First-principles data

Task: estimate the RPBE + defect scattering theory result for Nb on Au's site in Au [Fm-3m].
Answer: dρ_0/dc (c → 0) 17.0 μΩ cm per at.%

Q: What does r²SCAN + defect scattering theory give for Te on Ir's site in Ir [Fm-3m] (remark: spin-orbit coupling would change it)?
A: The dρ_0/dc (c → 0) is 4.76 μΩ cm per at.%.